First-principles data

| Formula | Space group | Case | Functional | Remark | Surface energy per unit area [J/m2] |
|---|---|---|---|---|---|
| (010)-oriented TiZrThO₆ surface | Cm, no. 8 | film thickness 5.8 Å | r2SCAN meta-GGA | - | 1.12 |
| (112̄0)-oriented Ca₂SF₂ surface | P3̄m1, no. 164 | film thickness 9.7 Å | r2SCAN meta-GGA | - | 0.80 |
| (110)-oriented MgCa₂Sr₂ surface | I4/mmm, no. 139 | film thickness 11.7 Å | r2SCAN meta-GGA | - | 0.46 |
| Pt5Cu | C2/m | (100) surface, 5.8 Å film | MACE-MPA-0 (machine-learned potential) | - | 1.77 |
| (101̄0)-oriented BiFr₂F₆ surface | P3̄m1, no. 164 | film thickness 11.4 Å | r2SCAN meta-GGA | - | 0.17 |
| (110)-oriented NiSrSi surface | P2₁3, no. 198 | film thickness 8.8 Å | GGA-PBEsol | - | 1.13 |
| (100)-oriented Sn₂Pb₃SSe₄ surface | I4/mmm, no. 139 | film thickness 6.4 Å | MACE-MPA-0 (machine-learned potential) | - | 0.40 |
| (100)-oriented Sn₂Ti₂Sc₂O surface | I4/mmm, no. 139 | film thickness 6.2 Å | DFT-LDA | doubtful: it includes the strain energy of another functional's geometry | 1.68 |